## Mg3BN3 (space group P63/mmc), under biaxial strain of -0.75% in the (0001) plane
PET-MAD-S 1.6 (machine-learned potential) results
lowest optical phonon at the zone centre (negative if imaginary): 56.42 cm⁻¹

## BaLuPd2Ga2 (space group P-3m1)
DFT (PBEsol) results
lowest optical phonon at the zone centre (negative if imaginary): 54.92 cm⁻¹
resistivity from phonons at 300 K (in the basal plane): 26.41 μΩ cm
resistivity from phonons at 300 K (along c): 72.54 μΩ cm
electron-phonon coupling constant λ: 0.490
electrons' mean free path at 300 K: 4.553 nm

## Cd2Al3ZnCa3 (space group P-62m)
SevenNet-0 (machine-learned potential) results
remark: doubtful: it relaxed to a cell whose proportions differ from the given one's by over 8%
lowest optical phonon at the zone centre (negative if imaginary): 71.24 cm⁻¹

## cinnabar-type CdTe, +1% strain along [1-100], no Poisson relaxation
r2SCAN meta-GGA results
lowest optical phonon at the zone centre (negative if imaginary): 19.15 cm⁻¹

## ZrTe2 (space group R-3m)
rVV10 results
lowest optical phonon at the zone centre (negative if imaginary): 94.28 cm⁻¹

## BiNbZr (space group I4/mmm)
DFT (PBEsol) results
lowest optical phonon at the zone centre (negative if imaginary): 68.39 cm⁻¹

## L21 AlCu2Ti, +3% strain along [110], no Poisson relaxation
PET-OMat-S (machine-learned potential) results
lowest optical phonon at the zone centre (negative if imaginary): 123.1 cm⁻¹

## ZnHg3S2Te2 (space group Pmm2)
BEEF-vdW results
remark: doubtful: the result may have an error that comes from the set-up or the analysis
lowest optical phonon at the zone centre (negative if imaginary): -30.66 cm⁻¹

## In3CuP2Se2 (space group P-4m2)
DFT (PBEsol) results
lowest optical phonon at the zone centre (negative if imaginary): 46.88 cm⁻¹

## Cd3PbS4 (space group Cm), at the lattice parameters of PbCd3Se4
PET-OMAD-S (machine-learned potential) results
lowest optical phonon at the zone centre (negative if imaginary): 34.74 cm⁻¹

## Rb2AsOF5 (space group I4mm)
r2SCAN meta-GGA results
lowest optical phonon at the zone centre (negative if imaginary): 60.44 cm⁻¹
mean electronic relative permittivity: 2.043
long-wavelength refractive index (mean over directions): 1.429
birefringence (extraordinary less ordinary index): 0.013

## BaCu2O3 (space group Cmmm)
r2SCAN meta-GGA results
lowest optical phonon at the zone centre (negative if imaginary): 109.8 cm⁻¹

## Pd2Pt (space group P-3m1), under biaxial strain of +1% in the (0001) plane
EAM (force field) results
lowest optical phonon at the zone centre (negative if imaginary): 71.58 cm⁻¹

## Zn4MgSe5 (space group R3m)
r2SCAN meta-GGA results
lowest optical phonon at the zone centre (negative if imaginary): 34.69 cm⁻¹

## Mg2AgInSe4 (space group I-42m)
DFT (PBEsol) results
lowest optical phonon at the zone centre (negative if imaginary): 42.71 cm⁻¹

## HfAg3KSe4 (space group P-43m)
PBEsol+SOC results
lowest optical phonon at the zone centre (negative if imaginary): 40.14 cm⁻¹